Crystal, Symmetry, System, Method, Remark, Result, experiment
Mg7AlPt4, "Imma, orthorhombic", far configuration, r²SCAN, -, minimum Al–Al separation 4.470 angstrom, -
Pd5SnSe2, -, "neutral tin-on-selenium antisite in a sheet, 32-atom supercell, referenced to the pure elements", HSE, doubtful: it includes the strain energy of another functional's geometry, ΔE_f 0.15 eV, -
Nb5Ge, "Cmmm, orthorhombic", -, GGA-PBEsol, without LO-TO splitting, maximum zone-center phonon frequency (no LO-TO splitting) 252 1/cm, -
HfZrAuAg, "P4mm, tetragonal", "neutral gold-on-zirconium antisite, periodic cell with 32 atoms", r²SCAN, -, average outward breathing displacement of the defect's nearest neighbours -0.021 angstrom; displacement d_max of the most displaced host atom 0.157 angstrom, -
Li2UTe3, "C2/m, monoclinic", "(010) surface, thickness t = 12.7 Å", GGA-PBEsol, -, EA 4.17 eV, -
Li2CaGe, Fm-3m, "(110) surface, 11.6 Å film", GGA-PBEsol, doubtful, WF 3.03 eV, -
GaAl6P4As3, Imm2, "neutral Ga-on-P antisite (site 2 of 2), 28-atom cell, from the pure elements", optPBE-vdW, doubtful: it includes the strain energy of another functional's geometry, ΔE_f 3.55 eV, -
Gd2S3-type Sc2O3, Pnma, -, GGA-PBEsol, -, formation energy per atom -3.51 eV atom⁻¹, Sc2O3 (Ia-3): formation enthalpy = -1905 kJ/mol
Pt2Ni, I4/mmm, "(001) surface, 22.0 Å film", GGA-PBEsol, doubtful, "E_MCA (positive: easy axis, negative: easy plane) 0.016 meV atom⁻¹; areal magnetocrystalline anisotropy energy density of the film (easy axis positive) 0.407 mJ/m²", -
Ti2RuNiBi2, "I-42d, tetragonal", -, HSE, -, formation energy per atom -0.44 eV atom⁻¹, -
CaMg2AsSb, P3m1, "(11-20) surface, 13.5 Å film", HSEsol, -, "calculated direct gap E_g,dir 1.630 eV", -
Ag2Al2S3Te, "C2, monoclinic", "chlorine substituting for sulfur (site 1 of 2), substituted fraction x = 1/12", r²SCAN, -, substitutional energy 1.72 eV, -
Fe2Al, "I4_1/amd, tetragonal", -, GAM, -, calculated energy band gap 0.00 eV, -
Y3GeTe2, "Immm, orthorhombic", "(100) surface, thickness t = 4.2 Å", GGA-PBEsol, -, surface energy γ 0.98 J/m^2, -
Zr3AlN, -, "(110) slab, approximately 10 Å thick", HSE, -, density of states within about 0.2 eV of the Fermi energy 0.576 states/eV per atom, -
RuIr2NiAl4, "P4mm, tetragonal", "neutral iridium monovacancy (8-fold site), periodic cell with 32 atoms", optB88-vdW, -, density of states within about 0.4 eV of the Fermi energy 0.310 states/eV per atom, -
Y3O4Cl, Cmcm, "neutral Cl vacancy, 32-atom cell, from the pure elements", r²SCAN+rVV10, -, ΔE_f 5.00 eV, -
Sc4CS3, "I4/mmm, tetragonal", "(100) surface, thickness t = 5.0 Å", r²SCAN+D3(BJ), -, calculated energy band gap 0.00 eV, -
Nb2AsP, C2, "Zr substituting for Nb (site 3 of 5), 1 in 16", r²SCAN, -, "cell length a 10.76 angstrom; unit-cell edge length b 11.67 angstrom; c lattice constant 4.823 angstrom; ⟨d_NN⟩ (dopant site, 6-fold coordination) 2.641 angstrom; relative change in volume per atom 1.058 %", -
Cd2Zn3S2Se3, "R3m, rhombohedral", "(11-20) surface, thickness t = 6.0 Å", r²SCAN+D4, -, calculated energy band gap 2.26 eV, -
ε1-tricopper germanide, "Pmmn, orthorhombic", "(100) surface, thickness t = 10.4 Å", r²SCAN, -, density of states within about 0.2 eV of the Fermi energy 0.336 states/eV per atom, -
Y4Ge2N, "I4/mmm, tetragonal", -, SevenNet-0 (machine-learned potential), -, lowest zone-center optical phonon frequency (negative if imaginary) -82.29 1/cm, -
Sb6S4Se2Te3, "Cm, monoclinic", "nanosheet, 2-layer-thick film", rVV10, doubtful, harmonic mean of the directional hole effective masses 0.508 m0, -
scandium orthoniobate, "C2/c, monoclinic", "(110) surface, thickness t = 9.0 Å", GGA-PBEsol, -, E_vac − E_VBM 6.06 eV, -